Task: estimate the r2SCAN+rVV10 with HSE06 band edges result for the Cl<sub>i</sub> defect in ordered In<sub>0.75</sub>Al<sub>0.25</sub>As (P-43m) (ordered compound, μ<sub>i</sub> set to the pure elements) (remark: a lower state may be missing; not checked against measurements).
Answer: defect formation energy E^f for a mid-gap Fermi level 0.42 eV and preferred defect charge q with the electron chemical potential at mid-gap 1 e

Q: What does r2SCAN+rVV10 with HSE06 band edges give for the W<sub>Al</sub> defect in AlSb (each chemical potential set to the energy per atom of the pure element) (remark: not checked against measurements)?
A: The defect formation energy E^f for a mid-gap Fermi level is 4.29 eV and the preferred defect charge q with the electron chemical potential at mid-gap is 1 e.